gas-phase dissociative electron attachment e⁻ + SiBr(NMe2)2 → Si(NMe2)2 + Br⁻ by CCSD(T)//ωB97X-D3(BJ) (remark: not checked against measurements) => thermodynamic energy threshold E_thr at 0 K -1.11 eV
Hf2Si2O5N2 (amorphous), one H2O molecule, at one cell's bottleneck, in a ring of 3 Hf, 2 Si, 1 N and 4 O atoms, centred 1.84 Å from the nearest atom of the undisturbed glass, closest contact H to O 1.45 Å by r2SCAN on r2SCAN+rVV10 geometries (remark: not checked against measurements; a learned potential made the glass; for the intact gas, which may also react with the glass) => permeation activation energy EP (maximum along the most favorable pathway through the glass, measured from the free gas) 1.67 eV, diffusion activation energy ED (maximum along the most favourable pathway through the glass, measured from the most stable site) 2.76 eV
a regular Si-Si bond with added NH near the interface of SiO2 on Si(001), 0.2 Å into the amorphous SiO2 from interface 2 by HSE06 (remark: one site in one model; a lower structure may be missing; not checked against measurements) => passivation ΔE referenced to molecular N2 and H2, midgap Fermi level of Si, negative if exothermic -1.03 eV, passivation energy ΔE_pass with NH3 as precursor and H2 as by-product (negative = exothermic), EF at midgap of Si 0.08 eV
atomic O adsorbed on Rh(111) precovered with 6.0 P per nm², 1.01 nm² cell by rev-vdW-DF2 (remark: this method missed its lab check on clean surfaces) => formation energy w.r.t. H2O(g) + H2(g) -0.01 eV, adsorption energy penalty vs. the clean surface (positive = weaker binding) -0.22 eV